Simulation summary

compound; symmetry; system; theory; remark; result
Aurivillius-phase SrBi2Ta2O9; Cmc21; Li replacing Bi; HSE06 hybrid DFT; this charge state isn't settled; "minimum Li–O interatomic distance in charge state +3 1.90 Å; distance of the Li atom from the lattice site, charge +3 1.45 Å; minimum Li–O interatomic distance in charge state +2 1.89 Å; distance of the Li atom from the lattice site, charge +2 1.62 Å; minimum Li–O interatomic distance in charge state -2 1.95 Å; distance of the Li atom from the lattice site, charge -2 0.76 Å"
normal spinel MgAl2O4; -; Li replacing Al; HSE06 hybrid DFT; -; "minimum Li–O interatomic distance in charge state +1 1.88 Å; distance of the Li atom from the lattice site, charge +1 0.38 Å; minimum Li–O interatomic distance in charge state 0 1.88 Å; distance of the Li atom from the lattice site, charge 0 0.33 Å; minimum Li–O interatomic distance in charge state -1 1.92 Å; distance of the Li atom from the lattice site, charge -1 0.19 Å"